4H-carborundum, Ag(C), 4H polytype, hexagonal (h) C site, charge +3, no free-carrier scattering, 1e20 defects/cm³ | HSE06 (partly with r2SCAN force constants) + T-matrix and Boltzmann transport (remark: the same calculation in r2SCAN missed its lab check on dopants that give free carriers; the defect's scattering is probably a little low; from a small supercell, whose images affect the defect strongly) | mean phonon-defect scattering rate at 2 THz (force-constant perturbation only) 3.7 ns⁻¹ | mean phonon-defect scattering rate at 3 THz (force-constant perturbation only) 450 ns⁻¹ | mean phonon-defect scattering rate at 4 THz (force-constant perturbation only) 130 ns⁻¹ | mean phonon-defect scattering rate at 6 THz (force-constant perturbation only) 32 ns⁻¹ | mean phonon-defect scattering rate at 8 THz (force-constant perturbation only) 110 ns⁻¹ | mean phonon-defect scattering rate at 12 THz (force-constant perturbation only) 120 ns⁻¹